DFT results

At the r²SCAN level, the (100) surface of RuIr (space group C2/m) (13.2 Å thick film) shows a DOS near E$_{F}$ (about ±0.2 eV) of 1.010 states/eV per atom.
According to PET-OMat-S (machine-learned potential), orthorhombic Pb3SSeTe (space group Imm2, no. 44) (remark: without LO-TO splitting) has an ω$_{max}$(Γ) of 162 cm^-1.
According to GGA-PBE, Zr substituting for Hf in rock-salt HfC (space group Fm-3m) (1 in 16) has an energy of substitution of 0.2 eV.
According to rev-vdW-DF2, an In dopant on an Al site in delafossite silver aluminate (space group R$\bar{3}$m) (substituted fraction x = 1/7) (remark: doubtful: it includes the strain energy of another functional's geometry) has an energy of substitution of 4.4 eV.
According to HSE06@PBE, the (100) surface of In2AlP3 (space group I-4m2) (4.1 Å film) has a calculated E$_{g}$ (direct) of 2.691 eV.
At the GGA-PBEsol level, a neutral Ag vacancy in KRbAgAlF$_{6}$ (space group F$\bar{4}$3m) (40 atoms per supercell) shows a net magnetic moment of the simulation cell (spin only) of 1 Bohr magnetons and a maximum site-projected spin moment of 0.230 Bohr magnetons.
At the r²SCAN level, a neutral O vacancy (4-fold site) in Zn$_{2}$Ti$_{3}$O$_{8}$ (space group R$\bar{3}$m) (26 atoms per supercell) shows a calculated largest energy gap near the Fermi level of 1.234 eV and a calculated occupied-unoccupied gap of 1.234 eV.
According to revPBE, the (100) surface of Cu$_{3}$Sn (space group Pmmn) (8.7 Å thick film) (remark: doubtful: it includes the strain energy of another functional's geometry) has an E$_{surf}$ of 0.7 J m-2.
At the SevenNet-0 (machine-learned potential) level, the (110) surface of ZrCu$_{2}$Cd (space group Fm$\bar{3}$m) (9.1 Å thick film) shows an E$_{surf}$ of 1.3 J m-2.
At the GGA-PBEsol level, Ca3La3Cd2 (space group R-3m) shows a bulk modulus K of 30 GPa.
At the PW91 level, the (10$\bar{1}$0) surface of 4H-silicon carbide (space group P6$_{3}$mc) (H-terminated 10.7 Å slab) shows an electron affinity χ of 2.4 eV.
At the LDA level, a freestanding sheet of SnSb$_{2}$Te$_{4}$ (space group R$\bar{3}$m) (layer count 2) shows an electron affinity χ of 4.6 eV.